Computed values

La-Rh-Sn compound La2Rh3Sn5 in Ibam, (101) face, outermost layer Rh, subsurface Sn by r2SCAN => mean in-plane tensile surface stress 0.8 N/m
HgCd2O3 in Imm2, (110) surface, ending in half a plane of Hg over O by r2SCAN => mean in-plane tensile surface stress -0.5 N/m
chromium rhodium tin oxide (CrRhSnO6) in P4_2nm, (100) face, outermost layer 3 O, subsurface CrRhSn by r2SCAN => mean in-plane tensile surface stress 1.5 N/m
palladium silicide (Pd2Si) in P4/nmm, (100) face, outermost layer half a plane of Pd2Si, subsurface Pd2Si by r2SCAN => mean in-plane tensile surface stress -0.2 N/m
calcium silicide (CaSi3) in I4/mmm, (101) face, outermost layer half a plane of Si, subsurface Ca by r2SCAN => mean in-plane tensile surface stress 0.5 N/m
La6As5Te in C2/m, (131) face, outermost layer La6As5Te, subsurface La by r2SCAN+rVV10 => mean in-plane tensile surface stress 1.1 N/m
zinc indium gallium oxide (Zn4InGaO7) in P6_3/mmc, (11-20) face, outermost layer Zn4InGaO7, subsurface Zn4InGaO7 by r2SCAN => mean in-plane tensile surface stress 0.4 N/m
cesium manganese tin telluride (Cs2MnSnTe4) in Fddd, (001) face, outermost layer Cs, subsurface 2 Te by r2SCAN+rVV10 => mean in-plane tensile surface stress 0.1 N/m
barium tin oxide (Ba3SnO) in Imma, (011) face, outermost layer half a plane of O, subsurface Ba by r2SCAN+rVV10 => mean in-plane tensile surface stress 0.0 N/m
Ni-Cu compound NiCu in R-3m, (01-12) face, outermost layer 0.5 Cu (out of NiCu), subsurface NiCu0.5 (out of NiCu) and NiCu by r2SCAN => mean in-plane tensile surface stress 1.5 N/m
ordered CaSe0.5S0.5 in R-3m, (10-17) face, outermost layer half a plane of S, subsurface Ca by r2SCAN => mean in-plane tensile surface stress 0.2 N/m
6H-ZnSe, (11-20) face, outermost layer ZnSe, subsurface ZnSe by r2SCAN => mean in-plane tensile surface stress 0.2 N/m
Sc6Sb5Se in C2/m, (10-1) face, outermost layer Sc6Sb5Se, subsurface Sc6Sb5Se by r2SCAN => mean in-plane tensile surface stress 1.5 N/m
L12 ScIr3 in Pm-3m, (111) surface, ending in ScIr3 over ScIr3 by r2SCAN => mean in-plane tensile surface stress 2.8 N/m
YScS3 in Pnma, (100) surface, ending in 2 S over Y by r2SCAN => mean in-plane tensile surface stress 0.7 N/m
TiTaC2 in P4/mmm, (110) surface, ending in TiTaC2 over TiTaC2 by r2SCAN => mean in-plane tensile surface stress 4.1 N/m
Bi2OS2 in Cmc21, (100) surface, ending in Bi2OS2 over Bi2OS2 by r2SCAN => mean in-plane tensile surface stress -0.2 N/m
Sr-Mg-Ag compound Sr4Mg3Ag in P4/mmm, (100) face, outermost layer half a plane of Sr, subsurface Mg3Ag by r2SCAN => mean in-plane tensile surface stress 0.4 N/m
CoSb2S2O4F12 in P-1, (001) face, outermost layer F, subsurface F and O by r2SCAN+U+rVV10 => mean in-plane tensile surface stress 0.2 N/m
Zr5Sb3S in P63/mcm, (10-10) surface, ending in Sb over Zr by r2SCAN => mean in-plane tensile surface stress 3.1 N/m
Na2UTe2O10 in C2/m, (001) face, outermost layer O, subsurface Te by r2SCAN => mean in-plane tensile surface stress -1.3 N/m
C40 NbGe2, (10-10) face, outermost layer half a plane of Nb, subsurface 2 Ge by r2SCAN => mean in-plane tensile surface stress 0.8 N/m
Nb-Rh compound NbRh in Pmma, (100) face, outermost layer NbRh, subsurface NbRh by r2SCAN => mean in-plane tensile surface stress 4.1 N/m
Sr-Zn-Sn compound SrZn2Sn2 in P2_1/m, (100) face, outermost layer Sn, subsurface SrZnSn by r2SCAN => mean in-plane tensile surface stress 1.4 N/m